Computed values

Calculations on the (10-10) surface of CoSnF6 (R-3) (4.5 Å film) with PBEsol yield an IP of 6.28 eV.
Calculations on BaMgAuSiGe (C2221) with LDA yield a density of states within about 0.4 eV of the Fermi energy of 0.290 states/eV per atom.
With rev-vdW-DF2, we obtain for a (100)-oriented slab of barium copper oxide (Ba2Cu2O3) (≈13-Å-thick layer with the outermost Ba substituted by Sr, indices in the ordered crystal's lattice basis) an E_vac − E_CBM of 2.48 eV.
Calculations on a lead-for-bismuth substitution in rubidium lithium bismuth chloride (RbLi2BiCl6) (R-3, No. 148) (substitution level 1/4) with HSE06 yield an energy of substitution of 1.01 eV.
Calculations on a sulfur-for-oxygen substitution (3-fold site) in benitoite-type BaSi4O9 (substitution level 1/18) with r²SCAN (remark: doubtful) yield an energy of substitution of 4.24 eV.
Calculations on Zr2Pt2GaBi intermetallic (I-42d, No. 122) with HSE06 yield a cell parameter a of 6.338 Å, a c-axis lattice parameter of 12.63 Å, a density of 11.14 g/cm^3, an average nearest-neighbour interatomic distance of 2.680 Å and an average distance d_avg from Zr to the 10 nearest atoms of 2.996 Å.
Calculations on a (001)-oriented surface of ferberite (iron tungstate) (thickness t = 7.4 Å) with BEEF-vdW yield a max. atomic spin moment ms of 3.597 μ_B.
With PBEsol, we obtain for hafnium titanium vanadium nitride (Hf2Ti2VN5) (R-3m, No. 166) a formation energy from the elements of -1.71 eV/atom.
Calculations on a potassium-for-cesium substitution in Cs2SbOF5 (I4mm, No. 107) (substitution level 1/8) with HSE06 yield a calculated maximum gap around the Fermi energy of 5.126 eV and a calculated occupied-unoccupied gap of 5.126 eV.
With MGGAC, we obtain for a (110)-oriented surface of MgHfZrPd intermetallic (P4mm, No. 99) (thickness t = 13.8 Å) a work function φ of 3.99 eV.
Calculations on an arsenic-for-bismuth substitution in gold indium bismuth antimonide (Au4InBiSb2) (I4/mmm, No. 139) (substitution level 1/4) with PET-OMAD-S (machine-learned potential) yield an energy of substitution of 0.14 eV.
Calculations on a neutral iron vacancy defect in iron cobalt silicide (FeCo3Si4) (R3, No. 146) (pure-element reservoirs, 32-atom supercell) with MACE-MPA-0 (machine-learned potential) yield a formation energy of 1.48 eV.
Calculations on the (11-20) surface of In3Ga2As4Sb (R3m) (6.4 Å film) with r²SCAN yield a γ_surf of 0.53 J/m^2.
With PBEsol, we obtain for a (11-20)-oriented surface of barium gold phosphide (Ba2AuP) (R3m, No. 160) (thickness t = 6.8 Å) an E_vac − E_CBM of 2.38 eV.
Calculations on an aluminum-for-gallium substitution in Zr4ZnGa intermetallic (I422, No. 97) (substitution level 1/4) with OFR2 yield a density of states within about 0.4 eV of the Fermi energy of 0.990 states/eV per atom.
With AM05, we obtain for a zinc-for-lithium substitution in LiCa2NTe (P4/mmm, No. 123) (substitution level 1/6) (remark: doubtful: it includes the strain energy of another functional's geometry) an energy of substitution of 0.90 eV.